DFT results

When N-site Si in wurtzite aluminium nitride (q = -1, defect density 1×10²⁰ cm⁻³, without phonon-carrier scattering, orientational average) is calculated with PBEsol (partly with r²SCAN force constants) + T-matrix and Boltzmann transport (remark: the same calculation in r2SCAN missed its lab check on dopants that give free carriers; the defect's scattering is probably a little low; the change in the bonds probably reaches beyond the atoms calculated), the lattice thermal conductivity at 300 K with a boundary scattering length of 20 nm is 25.5 W/(m K), the lattice thermal conductivity at 300 K with a boundary scattering length of 100 nm is 49.0 W/(m K) and the lattice thermal conductivity at 300 K with a boundary scattering length of 1000 nm is 78.1 W/(m K).
When Al-site Cd in corundum (aluminium oxide) (q = -1, defect density 1×10²⁰ cm⁻³, without phonon-carrier scattering, orientational average) is calculated with r²SCAN + T-matrix and Boltzmann transport (remark: this method missed its lab check on dopants that give free carriers; may not be converged in the phonon mesh), the LTC at 300 K with the defect modelled solely by its mass difference ΔM is 30.6 W/(m K).